Calculated properties

- thortveitite-type scandium pyrogermanate, lithium replacing germanium, 1 in 6: DFT-PBEsol (remark: doubtful: the cell isn't fully relaxed) calculated largest energy gap near the Fermi level 3.294 eV, calculated energy gap between occupied and unoccupied states 0.293 eV